Computed values

Within r2SCAN+rVV10, O3-NaRhO2 is found to have an E_form of -1.4 eV per atom.
calcium ruthenium silicide (CaRuSi) (space group P4/nmm, #129) was studied in r2SCAN+rVV10, where its E_form equals -0.7 eV per atom.
Cu2HgSiS4 (space group I-4, #82) was studied in r2SCAN, where its E_form equals -0.5 eV per atom.
Sn7P4Br4 (space group C2/m, #12) was studied in r2SCAN, where its E_form equals -0.3 eV per atom.
Within r2SCAN, cesium lithium bismuth antimonide (Cs3Li3BiSb) (space group R3m, #160) is found to have an E_form of -0.6 eV per atom.
Hg3SbF6 (space group P-3m1, #164) was studied in r2SCAN+rVV10, where its E_form equals -1.8 eV per atom.
rubidium gold telluride (RbAuTe) (space group Cmcm, #63) was studied in r2SCAN+rVV10, where its E_form equals -0.7 eV per atom.
vanadium rhodium hydride (V3RhH) (space group Pm-3m, #221) was studied in r2SCAN+rVV10, where its E_form equals -0.2 eV per atom.
Ge5Te4I2 (space group Cm, #8) was studied in optB88-vdW, where its E_form equals -0.2 eV per atom.
Within r2SCAN, Hg2Si2O5 (space group C2) is found to have an E_form of -2.1 eV per atom.
GeAs2Te4 (space group R-3m, #166) was studied in r2SCAN+D4, where its E_form equals 0.0 eV per atom.
Within optB86b-vdW, Zr2HI3Br3 (space group Amm2, #38) is found to have an E_form of -1.0 eV per atom.
thorium beryllium hydride (ThBe2H2) (space group Pmna, #53) was studied in r2SCAN, where its E_form equals -0.3 eV per atom.
Within r2SCAN, CaGeN2 (space group I-42d, #122) is found to have an E_form of -0.8 eV per atom.
Within r2SCAN, Nb2In7C (space group P-3m1) is found to have an E_form of -0.2 eV per atom.
Li5SbO5 (space group C2/m, #12) was studied in r2SCAN+rVV10, where its E_form equals -2.0 eV per atom.
Measurements on PdCl2 (phase not stated) find a formation enthalpy of -40.5 kcal/mol (298 K). palladium chloride (PdCl2) (space group C2/m, #12) was studied in r2SCAN+rVV10, where its E_form equals -0.7 eV per atom.
Within HSE06, Mg(IO3)2 (space group P2_1, #4) is found to have an E_form of -0.8 eV per atom.
Within r2SCAN, lithium radium molybdenum oxide (Li2Ra2MoO6) (space group R-3m, #166) is found to have an E_form of -2.5 eV per atom.
potassium lutetium scandium sulfide (K2LuScS4) (space group P-3m1, #164) was studied in HSE06, where its E_form equals -2.0 eV per atom.
Tc2BH (space group R-3m) was studied in r2SCAN, where its E_form equals -0.2 eV per atom.
Within LDA, barium rhodium hydride (Ba2RhH4) (space group I4/mmm, #139) is found to have an E_form of -0.7 eV per atom.
the Li-Pd compound LiPd (space group P-6m2, #187) was studied in r2SCAN, where its E_form equals -0.4 eV per atom.
InSiH2Cl (space group P2_1/m, #11) was studied in r2SCAN+rVV10, where its E_form equals -0.4 eV per atom.